Simulation summary

With HSE06, we obtain for tetragonal Na$_2$CdZnBr$_4$ (I$\bar{4}$2m) a calculated lowest direct bandgap of 3.07 eV and a calculated electronic band gap E$_g$ with SOC included of 2.73 eV.

With r2SCAN+rVV10, we obtain for monoclinic YZrAsS$_5$ (P2$_1$) a heat of formation of -1.44 eV atom⁻¹.

Calculations on orthorhombic KMn$_2$H$_5$ (Cmmm) with HSE06 yield a calculated lowest direct bandgap of 1.57 eV.

Calculations on rhombohedral Ti$_6$Pt$_2$CN (R$\bar{3}$) with r2SCAN yield a net magnetic moment μ of 0.00 μB/atom.

Calculations on triclinic ZnGa$_2$HfS$_6$ (P$\bar{1}$) with r2SCAN+rVV10 yield a mass density of 4.58 g/cm³, an energy relative to competing phases of 29 meV atom⁻¹ and an atomization energy per atom of 4.43 eV atom⁻¹.

With r2SCAN, we obtain for Y3CuO5 (P21/m) a mass density of 5.35 g/cm³, an energy relative to competing phases of 81 meV atom⁻¹ and an atomization energy per atom of 6.62 eV atom⁻¹.

With r2SCAN+rVV10, we obtain for orthorhombic Cu$_2$Fe$_2$WS$_5$ (Cmcm) a mass density of 5.92 g/cm³, an energy relative to competing phases of 238 meV atom⁻¹, an atomization energy per atom of 4.55 eV atom⁻¹ and a D(E$_F$) of 0.36 per eV per atom.

With r2SCAN, we obtain for NaMgIrH6 (P-43m) a net magnetic moment μ of 0.00 μB/atom.

With r2SCAN+rVV10, we obtain for monoclinic Cu$_3$AsTe$_4$ (Cm) a heat of formation of -0.01 eV atom⁻¹.

With r2SCAN, we obtain for cubic Ti$_2$WPt (Fm$\bar{3}$m) an average volume per atom of 15.4 Å^3/atom.

Calculations on monoclinic TiV$_2$S$_7$ (P2$_1$/m) with r2SCAN+rVV10 yield a heat of formation of -1.06 eV atom⁻¹.

Calculations on ZrTi2Si (P4/mmm) with r2SCAN yield a calculated bandgap of 0.00 eV.

Calculations on monoclinic AgTaSb$_2$S$_6$ (P2$_1$) with r2SCAN+rVV10 yield a heat of formation of -0.55 eV atom⁻¹.

Calculations on tetragonal Li$_3$Cd$_4$VS$_8$ (P$\bar{4}$) with r2SCAN yield a mass density of 3.52 g/cm³, an energy relative to competing phases of 48 meV atom⁻¹ and an atomization energy per atom of 3.31 eV atom⁻¹.

Calculations on monoclinic Ag$_4$RuO$_5$ (P2/c) with r2SCAN yield an average volume per atom of 14.0 Å^3/atom.

With r2SCAN, we obtain for the (111) surface of cubic Fr$_3$ScF$_6$ (Fm$\bar{3}$m) a surface formation energy of 0.22 J/m^2.

Calculations on trigonal NaTcPO$_5$ (P321) with HSE06 yield an average volume per atom of 13.1 Å^3/atom.

Calculations on orthorhombic Be$_2$AlPN$_4$ (Pnma) with G0W0 with the Bethe-Salpeter equation (from r2SCAN) yield a lowest direct exciton energy (G0W0+BSE) of 7.14 eV and a calculated binding energy of the exciton associated with the optical gap of 0.43 eV.

Calculations on the (01$\bar{1}$1) surface of trigonal LiAu$_6$Sn$_9$ (P3m1) with r2SCAN yield a surface formation energy of 0.51 J/m^2.

With r2SCAN+rVV10, we obtain for monoclinic Sc$_2$Br$_3$ (C2/m) an average volume per atom of 27.8 Å^3/atom.

With r2SCAN, we obtain for orthorhombic V$_3$CrB$_6$ (Amm2) a mass density of 5.54 g/cm³, an energy relative to competing phases of 2 meV atom⁻¹, an atomization energy per atom of 6.19 eV atom⁻¹ and a D(E$_F$) of 0.41 per eV per atom.

With r2SCAN, we obtain for cubic TiFeNiAl (F$\bar{4}$3m) a calculated bandgap of 0.00 eV.

Calculations on the (100) surface of monoclinic CaReSiO$_5$ (C2/c) with r2SCAN yield a surface formation energy of 1.18 J/m^2.

With HSE06, we obtain for tetragonal LiGaO$_2$ (lithium metagallate) (I$\bar{4}$2d) a calculated lowest direct bandgap of 5.11 eV. When LiGaO2 (Pna21) is measured, the band gap is 5.2 eV.